cobalt nickel silicide (CoNiSi4) (No. 59)
functional: DFT (PBEsol)
formation enthalpy: -0.5 eV/atom

Re3Te2Se2Br (No. 2)
functional: DFT (PBE)
remark: doubtful: it includes the strain energy of another functional's geometry
formation enthalpy: -0.3 eV/atom

InGaS2 (R3m), sheet, 1 layer
functional: PET-MAD-S 1.6+D3(BJ) (machine-learned potential)
formation enthalpy: -0.7 eV/atom

tetragonal BiOCl (P4/nmm)
functional: PBEsol+D3(BJ)
remark: doubtful: it includes the strain energy of another functional's geometry
formation enthalpy: -1.4 eV/atom
measured: formation enthalpy = -369 kJ/mol, or -1.27 eV/atom (tetragonal)

RbAgB2F8 (No. 38)
functional: PET-MAD-S 1.6+D3(BJ) (machine-learned potential)
formation enthalpy: -2.9 eV/atom

tantalum tin selenide (Ta2SnSe6) (No. 12)
functional: MACE-MPA-0 (machine-learned potential)
remark: doubtful: it includes the strain energy of another functional's geometry
formation enthalpy: -0.6 eV/atom

aluminum rhodium tantalum oxide (AlRhTa2O8) (No. 44)
functional: DFT (PBEsol)
formation enthalpy: -2.5 eV/atom

Zn2SeTe (P3m1)
functional: MACE-MPA-0 (machine-learned potential)
formation enthalpy: -0.6 eV/atom

LiSi2N3 (No. 36)
functional: DFT (PBEsol)
formation enthalpy: -1.3 eV/atom

WMoSTe3 (No. 6)
functional: DFT-LDA
remark: doubtful: it includes the strain energy of another functional's geometry
formation enthalpy: -0.3 eV/atom

AlInN2 (Cm)
functional: DFT (PBE)
formation enthalpy: -0.6 eV/atom

Ba5CaN2Sb2 (No. 139)
functional: DFT (PBE)
formation enthalpy: -0.8 eV/atom

tantalum niobium molybdenum selenide (TaNbMo2Se8) (No. 25)
functional: rev-vdW-DF2
formation enthalpy: -0.8 eV/atom

MgCdZn2O4 (Pm)
functional: DFT (PBE)
formation enthalpy: -1.6 eV/atom

4H-NbSe2 (No. 187)
functional: rev-vdW-DF2
remark: doubtful: it includes the strain energy of another functional's geometry
formation enthalpy: -0.8 eV/atom

α2-Ti3Al
functional: r2SCAN meta-GGA
remark: doubtful: it includes the strain energy of another functional's geometry
formation enthalpy: -0.3 eV/atom
measured: formation enthalpy = -101.2 kJ/mol, or -0.26222 eV/atom (from fcc Al and alpha-Ti)

Ba4F4BrClI2 (No. 107)
functional: r2SCAN meta-GGA
formation enthalpy: -3.4 eV/atom

Zr2NbCN2 (No. 44)
functional: r2SCAN+rVV10
remark: doubtful: it includes the strain energy of another functional's geometry
formation enthalpy: -1.5 eV/atom

GeP, free-standing 2D crystal
functional: DFT (PBEsol)
remark: doubtful: it includes the strain energy of another functional's geometry
formation enthalpy: 0.0 eV/atom

hafnium titanium nitride (HfTiN2) (No. 59)
functional: DFT (PBE)
formation enthalpy: -1.6 eV/atom

chalcopyrite ZnSnAs2
functional: DFT (PBEsol)
formation enthalpy: -0.2 eV/atom
measured: formation enthalpy = -58.6 kJ/mol

Ca4Ti2SiGeO12 (No. 139)
functional: DFT (PBEsol)
formation enthalpy: -2.9 eV/atom

In2TeS (Pmn21)
functional: RPBE
remark: doubtful: it includes the strain energy of another functional's geometry
formation enthalpy: -0.3 eV/atom

GeNiSi (No. 216)
functional: DFT (PBE)
formation enthalpy: -0.2 eV/atom

zinc hafnium tin oxide (Zn4HfSnO8) (No. 216)
functional: r2SCAN meta-GGA
remark: doubtful: it includes the strain energy of another functional's geometry
formation enthalpy: -2.1 eV/atom

InGaSeTe (No. 156)
functional: PET-OMAD-S+D3(BJ) (machine-learned potential)
formation enthalpy: -0.3 eV/atom

Sc4Ga3AlN8 (Cm)
functional: PET-MAD-S 1.6+D3(BJ) (machine-learned potential)
formation enthalpy: -1.4 eV/atom

GeSb2Se2Te2 (Cm)
functional: r2SCAN+rVV10
remark: doubtful: it includes the strain energy of another functional's geometry
formation enthalpy: -0.1 eV/atom

cadmium magnesium oxide (CdMg3O4) (No. 8)
functional: DFT (PBE)
formation enthalpy: -2.2 eV/atom

rutile (TiO2)
functional: r2SCAN meta-GGA
remark: doubtful: it includes the strain energy of another functional's geometry
formation enthalpy: -3.3 eV/atom
measured: formation enthalpy = -944 kJ/mol (rutile, 298 K)

calcium cadmium iodide (CaCdI4) (No. 10)
functional: PET-MAD-S 1.6+D3(BJ) (machine-learned potential)
formation enthalpy: -1.5 eV/atom

Bi2Sb2S3Se3 (No. 6)
functional: PBE+D3(BJ)
formation enthalpy: -0.4 eV/atom